DFT results

Crystal  Space group  System  Method  Remark  Result
monoclinic InGaZnO<sub>4</sub>  P2/m, #10  Ga-site Re, ordered-cation model, ground-state structure for each q  DFT-HSE06  the supercell may bias an open shell's anisotropy; not checked against measurements  thermodynamic transition level ε(+3/+2) relative to the valence band maximum at a hydrostatic volumetric strain of -1.5% 1.080 eV; thermodynamic transition level ε(+3/+2) relative to the valence band maximum at a hydrostatic volumetric strain of +1.5% 1.242 eV; Fermi level above E<sub>V</sub> at which the stable charge state changes between +3 and +2, with -2% biaxial strain in the (001) plane 1.173 eV; Fermi level above E<sub>V</sub> at which the stable charge state changes between +3 and +2, with +2% biaxial strain in the (001) plane 1.189 eV; thermodynamic transition level ε(+3/+2) relative to the valence band maximum, uniaxial stress along [100] giving -1% strain 1.155 eV; thermodynamic transition level ε(+3/+2) relative to the valence band maximum, uniaxial stress along [100] giving +1% strain 1.178 eV
α-quartz SiO<sub>2</sub>  P3<sub>2</sub>21, #154  O-site N neighboring an interstitial Cu atom, charge-state-specific ground-state geometry  DFT-HSE06  the supercell may bias an open shell's anisotropy; not checked against measurements  thermodynamic transition level ε(+2/+1) relative to the valence band maximum at a hydrostatic volumetric strain of -1.5% 0.687 eV; thermodynamic transition level ε(+2/+1) relative to the valence band maximum at a hydrostatic volumetric strain of +1.5% 0.640 eV; Fermi level above E<sub>V</sub> at which the stable charge state changes between +2 and +1, with -2% biaxial strain in the (001) plane 0.734 eV; Fermi level above E<sub>V</sub> at which the stable charge state changes between +2 and +1, with +2% biaxial strain in the (001) plane 0.569 eV; defect level E(+2/+1) − E<sub>v</sub> in the most stable orientation, uniaxially stressed along [100] to -1% strain 0.694 eV; defect level E(+2/+1) − E<sub>v</sub> in the most stable orientation, uniaxially stressed along [100] to +1% strain 0.643 eV